DFT (PBEsol) gives Ca2CuO3 (space group Immm) (on the lattice of Sr2CuO3) an average distance from each atom to its closest neighbor of 2.117 Å and an average Ca-site bond length (7 nearest neighbors) of 2.571 Å. DFT (PBEsol) gives monoclinic Y2Sc3N5 (space group C2/m) (biaxially strained by +1.5% in the (001) plane, cell otherwise fixed) an average distance from each atom to its closest neighbor of 2.267 Å, a shortest Y nearest-neighbour distance of 2.322 Å and a longest Y–X distance (X = first-shell neighbor) of 2.417 Å. DFT (PBEsol) gives orthorhombic FeCo2Sn3 (space group Cmmm) (+1% axial strain along [100] at fixed cross-section) an average distance from each atom to its closest neighbor of 2.602 Å, a shortest Fe nearest-neighbour distance of 2.601 Å and a longest Fe–X distance (X = first-shell neighbor) of 2.653 Å. DFT (PBEsol) predicts that tetragonal Sr2ScBiO6 (space group P4/mmm) (with the lattice vectors of Sr2ScNbO6) has an average distance from each atom to its closest neighbor of 2.140 Å and an average Bi-site bond length (6 nearest neighbors) of 2.009 Å. DFT-LDA gives cubic MnAu (space group Pm-3m) (with the lattice vectors of MnPd) an average distance from each atom to its closest neighbor of 2.600 Å and an average Au-site bond length (8 nearest neighbors) of 2.600 Å. DFT (PBEsol) gives tetragonal Sr2ZrSnO6 (space group P4/mmm) (with the lattice vectors of Sr2TiSnO6) an average distance from each atom to its closest neighbor of 2.146 Å and an average Zr-site bond length (6 nearest neighbors) of 1.999 Å. DFT (PBEsol) gives monoclinic ordered CuInS1.5Se0.5 (space group C2) (with the lattice vectors of Cu2Ga2S3Se) an average distance from each atom to its closest neighbor of 2.260 Å and an average In-site bond length (4 nearest neighbors) of 2.438 Å. DFT (PBE) gives monoclinic ordered Si0.5Ge0.5 (space group P2_1/m) (biaxially strained by +2.4% in the (001) plane, cell otherwise fixed) an average distance from each atom to its closest neighbor of 2.427 Å, a shortest Si nearest-neighbour distance of 2.394 Å and a longest Si–X distance (X = first-shell neighbor) of 2.480 Å. PBE+D3(BJ) gives trigonal ordered Hf0.5Zr0.5SSe (space group P3m1) (biaxially strained by +2.4% in the (0001) plane, cell otherwise fixed) an average distance from each atom to its closest neighbor of 2.608 Å, a shortest Zr nearest-neighbour distance of 2.567 Å and a longest Zr–X distance (X = first-shell neighbor) of 2.708 Å. DFT (PBEsol) gives orthorhombic TlGaPAs (space group Pmm2) (biaxially strained by +1.5% in the (001) plane, cell otherwise fixed) an average distance from each atom to its closest neighbor of 2.492 Å, a shortest Tl nearest-neighbour distance of 2.612 Å and a longest Tl–X distance (X = first-shell neighbor) of 2.674 Å. rev-vdW-DF2 predicts that monoclinic SnPbSSe (space group Pm) (-2.25% axial strain along [010] at fixed cross-section) has an average distance from each atom to its closest neighbor of 2.730 Å, a shortest Sn nearest-neighbour distance of 2.586 Å and a longest Sn–X distance (X = first-shell neighbor) of 2.793 Å. DFT (PBEsol) gives monoclinic Ni2NCl (space group C2) (with the lattice vectors of Cu2NCl) an average distance from each atom to its closest neighbor of 2.000 Å and an average Ni-site bond length (2 nearest neighbors) of 1.830 Å. DFT (PBEsol) predicts that monoclinic Ga5AlP6 (space group Cm) (biaxially strained by +2% in the (001) plane, cell otherwise fixed) has an average distance from each atom to its closest neighbor of 2.373 Å, a shortest Ga nearest-neighbour distance of 2.371 Å and a longest Ga–X distance (X = first-shell neighbor) of 2.394 Å. DFT (PBE) predicts that WZ indium monoarsenide (biaxially strained by -4.5% in the (0001) plane, cell otherwise fixed) has an average distance from each atom to its closest neighbor of 2.594 Å, a shortest In nearest-neighbour distance of 2.594 Å and a longest In–X distance (X = first-shell neighbor) of 2.624 Å. DFT (PBEsol) predicts that Tl3NbS2Se2 (space group Fmm2) (-3.6% biaxial strain in the (001) plane, other dimensions held) has an average distance from each atom to its closest neighbor of 2.569 Å, a shortest Tl nearest-neighbour distance of 2.972 Å and a longest Tl–X distance (X = first-shell neighbor) of 3.924 Å. r2SCAN+D3(BJ) predicts that rhombohedral GaB2N3 (space group R32) (with the lattice vectors of AlB2N3) has an average distance from each atom to its closest neighbor of 1.525 Å and an average Ga-site bond length (3 nearest neighbors) of 1.735 Å.